First-principles data

rVV10 run on ScBiAs2Se4Te2 (space group Cm, no. 8) finished: hole mass (harmonic mean over directions) = 0.483 m_e, highest zone-centre vibration of the computed cell = 241.7 cm⁻¹, energy of mixing from ScAs3Se4Te2 and ScBi3Se4Te2 in the Cm structure = -1.603 meV/atom
r2SCAN run on Ba3Sr2N2S2 (space group Cm, no. 8) (remark: doubtful) finished: hole mass (harmonic mean over directions) = 2.721 m_e
r2SCAN run on AgLiHgSiS4 (space group I-4, no. 82) finished: hole mass (harmonic mean over directions) = 1.330 m_e
PBEsol run on CaP2O6 (space group C2/m, no. 12) finished: hole mass (harmonic mean over directions) = 2.203 m_e
PBEsol run on ordered Ga0.4Al0.6N (space group R3m, no. 160) finished: hole mass (harmonic mean over directions) = 0.566 m_e, shear modulus (Hill average) = 113.4 GPa, Young's modulus (Hill average) = 285.4 GPa, elastic constant C11 = 386.9 GPa, elastic constant C12 = 119.9 GPa
PBEsol+SOC run on SrCuO6I (space group P312, no. 149) (remark: doubtful) finished: hole mass (harmonic mean over directions) = 3.869 m_e
LDA run on Ba2SeH2 (space group P-3m1, no. 164) finished: hole mass (harmonic mean over directions) = 0.554 m_e, shear modulus (Hill average) = 19.49 GPa, Young's modulus (Hill average) = 49.73 GPa, elastic constant C11 = 60.66 GPa, elastic constant C12 = 21.63 GPa
PBEsol run on Sr2YAgSe4 (space group P2/m, no. 10) finished: hole mass (harmonic mean over directions) = 0.452 m_e, shear modulus (Hill average) = 25.26 GPa, Young's modulus (Hill average) = 65.83 GPa, Poisson's ratio (Hill average) = 0.303, longitudinal speed of sound in a polycrystal = 4.052 km/s